Simulation summary

Pt3CdSe4, 2D sheet by DFT (PBE) (remark: doubtful) -> electron affinity 5.15 eV
HfSn2S3Se3, 2D sheet by HSEsol (remark: doubtful) -> electron affinity 5.65 eV
Ga2SeS, 2D sheet by r2SCAN meta-GGA -> electron affinity 3.66 eV
Bi2S3 (bismuth trisulfide), 2D sheet by WC -> electron affinity 5.62 eV
WMoSe2Te2, sheet by HSE03 (remark: doubtful) -> electron affinity 4.55 eV
Ga2TeSe, 2D sheet by r2SCAN meta-GGA (remark: doubtful) -> electron affinity 3.68 eV
WTe2 (tungsten(IV) telluride), 2D sheet by HSE06 hybrid DFT -> electron affinity 3.31 eV
In2Ga2Se3Te, 2D sheet by WC (remark: doubtful) -> electron affinity 3.92 eV
GeCrTe3, 2D sheet, in-plane εxx = εyy = +1.2% by TPSS -> electron affinity 4.57 eV
GaTe (gallium monotelluride), 2D sheet by PBE0@PBE -> electron affinity 3.20 eV
BiSbTe3, 2D sheet by DFT (PBEsol) -> electron affinity 4.56 eV
Bi2Te2O, 2D sheet by HSE06@PBE (remark: doubtful) -> electron affinity 3.76 eV
Bi (elemental bismuth), 2D sheet by rev-vdW-DF2 -> electron affinity 3.76 eV
GeSSe, 2D sheet by revPBE -> electron affinity 5.70 eV
HfS2, sheet, on the lattice of HfSe2 by DFT (PBEsol) -> electron affinity 5.03 eV
GeC (germanium carbide), 2D sheet, +0.8% uniaxial strain along the shortest lattice vector by HSEsol -> electron affinity 2.54 eV
AlPN2, 2D sheet by PBE+D4 -> electron affinity 4.23 eV
ScSbTe3, sheet by HSE06 hybrid DFT -> electron affinity 4.59 eV
In2TeSe, 2D sheet by r2SCAN meta-GGA (remark: doubtful) -> electron affinity 4.08 eV
TlI, sheet, +3% biaxial strain in its plane by DFT-LDA -> electron affinity 2.87 eV
MgTiO3, sheet by r2SCAN+rVV10 -> electron affinity 1.45 eV
Hf3ZrSe8, sheet, +0.75% biaxial strain in its plane by r2SCAN meta-GGA -> electron affinity 4.98 eV
GeSc2Te4, sheet by PW91 -> electron affinity 4.53 eV
GeBi2Te4, sheet, +1.5% biaxial strain in its plane by r2SCAN meta-GGA (remark: doubtful) -> electron affinity 5.13 eV